{"formula": "Ru (0001), bare", "case": "reaction SiH2(NEt2)2 → C8H21N2Si* + H* (by C-H scission; SiH2(NEt2)2 = bis(diethylamino)silane) at a full inhibitor layer of (dimethylamino)trimethylsilane (bound by SiMe3(NMe2) → SiC5H14N* + ½ H2; 1.9 per nm²), 1.57 nm² periodic slab model", "xc": "r²SCAN+rVV10", "remark": "an unconfirmed saddle; the inhibitors move aside, over an unknown barrier", "reacting C···H separation at the transition state [Å]": 1.54, "reacting H···Ru separation at the transition state [Å]": 1.70, "reacting C···Ru separation at the transition state [Å]": 2.30}
{"formula": "W (110), bare", "case": "reaction Ru(EtCp)2 → C14H17Ru* + H* (by C-H scission; Ru(EtCp)2 = bis(ethylcyclopentadienyl)ruthenium) at a full inhibitor layer of aniline (bound by aniline → C6H6N* + ½ H2; 2.0 per nm²), less one molecule per cell,, 1.48 nm² periodic slab model", "xc": "r²SCAN+rVV10", "reacting C···H separation at the transition state [Å]": 1.60, "reacting H···W separation at the transition state [Å]": 1.82, "reacting C···W separation at the transition state [Å]": 2.18}